Simulation summary

La3Fe2Cr2CmO12 (space group Pmm2) by r2SCAN+U → V/N 11.8 Å3/atom
Ag₃Ca₃Sb₂As (space group P-62m) by DFT (r2SCAN) → V/N 23.8 Å3/atom
TiSc₆Se₈ (space group Fm-3m) by DFT (r2SCAN) → V/N 21.2 Å3/atom
PdRuY₂ (space group P4/mmm) by DFT (r2SCAN) → V/N 20.4 Å3/atom